Calculated properties

crystal, space group, case, theory, remark, calculated E_gap [eV], lab value
2H-ScCuO2, P63/mmc, +0.75% uniaxial strain along [0001], M06-2X, "doubtful: the step to a band edge, which was taken from another method's bands, may not hold here", 7.01, unstrained ScCuO2 (phase not stated): optical gap = 3.3 eV